When the band of the O-H stretch of OH bonded to Mo (one mode per cell) at the reacting site after the step O-MoO2Cl* + H2O → O-MoO2(OH)* + HCl (earlier: MoO2Cl2 binds at O-H and loses Cl as HCl) on hydroxylated m-HfO₂(1̄11) surface (OH coverage: 2.3 nm⁻² terminal, 2.3 nm⁻² bridging) (in-plane cell area of 1.3 nm²) is calculated with rev-vdW-DF2 (remark: such values missed their lab check in r2SCAN+rVV10; the product may have lower forms), the band position (harmonic approximation) is 3680 1/cm.

When the reaction AlI3* → AlI2* + I* on Al-terminated γ-TiAl(110) precovered with 8.8 Cl per nm² (in-plane cell area 1.37 nm²) is calculated with RPBE//rev-vdW-DF2 (remark: the layer has a lower arrangement that the search missed; the surface itself rearranges; the layer rearranges into a higher form than its reference, and a lower one may exist; the search may have missed a lower arrangement of the layer; may include a further rebuilding of the surface; the layer is metastable; any barrier to entering the layer is left out), the saddle-point energy with respect to the gaseous reactant is 0.34 eV.

We ran r²SCAN+rVV10//rev-vdW-DF2 on the reaction Si2Cl6* → 2 SiCl3* on Si-terminated IrSi(011) (axes b < a < c) precovered with 5.1 F per nm² (in-plane cell area 1.57 nm²) (remark: the same calculation in rev-vdW-DF2 missed its lab check on clean surfaces' barriers; only an estimate, as no saddle converged; the clean surface's value is doubtful) and found that its ΔETS relative to the clean surface (gas-phase reference for both) is 1.88 eV.

When an In atom (bonded to 5 O at 2.08 to 2.26 Å; 2.7 Å from the defect's centre; 0.8 Å into the bixbyite In2O3 from the interface) at an O vacancy with added F (charge +1; 1.4 Å into the amorphous Al2O3 from the interface) in a stack of amorphous Al2O3 on bixbyite In2O3(001) is calculated with PBEsol ΔSCF on HSE06 geometries (remark: atoms' shifts narrowly missed their lab check; one small model of the interface), the core-level In 3d binding-energy shift (relative to the mean line inside the bixbyite In2O3 without the defect) is 0.71 eV, the initial-state part of the In 3d shift (relative to the mean line inside the bixbyite In2O3 without the defect) is 0.60 eV and the final-state (screening) part of the In 3d shift (relative to the mean line inside the bixbyite In2O3 without the defect) is 0.11 eV.

We ran RPBE//rev-vdW-DF2 on the reaction 3 HfCpCl3(g) + 5 NH3(g) → Hf3N4(s) + 3 CpH(g) + 3/2 H2(g) + 1/2 N2(g) + 9 HCl(g) (remark: this method missed its lab check, putting depositions too far uphill) and found that its ΔE_elec of reaction is 10.63 eV, its reaction Gibbs energy at 200 °C with all gaseous species at partial pressures of 1 bar is 6.01 eV, its reaction Gibbs energy at 300 °C with all gaseous species at partial pressures of 1 bar is 5.33 eV and its reaction Gibbs energy at 400 °C with all gaseous species at partial pressures of 1 bar is 4.66 eV.

When the band of the twist of CH2 bonded to C and N (mixed with the rock of CH3 bonded to C; 4 modes per cell) at the reacting site after the step Hf(NEtMe)4 → Hf(NEtMe)3* + NEtMe* on adsorbate-free Ge(100) with tilted dimers in a p(2×2) arrangement (in-plane cell area of 1.3 nm²) is calculated with rev-vdW-DF2 (remark: not checked against measurements; the product may have lower forms), the out-of-plane IR intensity per cell is 1.8 km/mol.

When a Si atom (in C3H9Si; bonded to 3 C, and to O of the surface) of reacted SiMe3Cl (split into C3H9Si (on O) and Cl (on Pt)) on Pt(111) with a quarter monolayer of O adsorbed at fcc hollows in a (2×2) pattern (adsorbed at an areal density of 0.94/nm²) is calculated with PBEsol ΔSCF on r²SCAN+rVV10 geometries (remark: not checked against measurements; other products may be lower), the vacuum-referenced Si 2p3/2 binding-energy shift (work function of the adsorbate-free surface added) vs. Si bonded to 3 C and Cl in gas-phase trimethylsilyl chloride is -1.07 eV.

When a Ga atom (bonded to 5 O; 3.68 Å from the defect) at interstitial H (charge -1; as a hydroxyl; nearest metals Zn at 2.5 Å, Ga at 2.5 Å, Ga at 2.5 Å, Ga at 2.6 Å and Ga at 2.8 Å) in a-GaZnO (Ga:Zn = 5:1) is calculated with DFT-r2SCAN (remark: not checked against measurements; a learned potential made the glass; metals trap two of the electrons; includes a lasting rearrangement of the glass; without the cell's charged background, about 0.2 eV higher per unit of positive charge; with the core hole its sign may differ), the initial-state Ga 1s binding energy relative to the average for gallium in the defect-free film is -0.04 eV and the initial-state contribution to the Ga 1s binding energy shift, referenced to the same atom with no defect present is -0.12 eV.